Compound, Space group, System, Theory, Remark, Result, measured
cuprite Cu2O, -, (001) plane strained biaxially by -1.5%, rigid-ion Morse (force field), without LO-TO splitting, top optical phonon 719 cm⁻¹, "unstrained Cu2O (Pn-3m): highest zone-centre phonon 79 meV, or 637 cm⁻¹ (Γ4- (Γ15-) mode)"
hexagonal CuSe, -, at 9 GPa, SCAN, -, theoretical band gap 0.00 eV, -
trigonal ordered Ga0.5Al0.5N, P3m1, "(0001) plane strained biaxially by -3.6%, remaining dimensions unchanged", LAK, -, mean electron mass 0.29 electron masses, -
GeSSe, -, "sheet, +2% biaxial strain in its plane", hybrid DFT (HSE06), -, theoretical smallest direct gap 1.418 eV, -